First-principles data

With r²SCAN, we obtain for ordered Rb0.25K0.5Li0.25Pb (Cmcm, no. 63) a valence-band separation E_v1 − E_v2 of 0.17 eV.